DFT results

α-cristobalite SiO2(101) with a single-silanol density of 4.9 nm⁻², band of the Si-O stretch of OH bonded to Mg and Si (3 modes per cell) at the reacting site after the step Mg-O-H* + HfCl4 → Mg-O-HfCl3* + HCl (earlier: MgCp2 binds at O-H and loses Cp as CpH, then H2O replaces the grafted group's Cp with OH, releasing CpH), lateral cell size 1.6 nm² by r²SCAN+rVV10 (remark: not checked against measurements; the product may have lower forms) -> infrared intensity per cell for polarization perpendicular to the surface 290 km/mol